Computed values

| Formula | Space group | Case | Theory | Remark | Result |
|---|---|---|---|---|---|
| UCuSb2 | P4/nmm | (101)-oriented surface, thickness t = 7.8 Å | PBEsol | - | magnetization M 0.61 Bohr magnetons per atom |
| MnFe4Ni5 | P4/m | (101) surface, 8.9 Å film | r²SCAN+rVV10 | doubtful: it includes the strain energy of another functional's geometry | surface energy per unit area 2.93 J/m² |